According to hybrid DFT (HSE06), Bi15GaV16O64 (#119) has a theoretical band gap of 3.70 eV.

According to DFT (r2SCAN), Li4OBr2 (I4/mmm) has a theoretical band gap of 5.39 eV.

According to hybrid DFT (HSE06), Ag2HfF6 (#189) has a theoretical band gap of 4.57 eV.

According to GW (G0W0 from r2SCAN), LiBC (P63/mmc) (start: r²SCAN) has a theoretical band gap of 1.71 eV.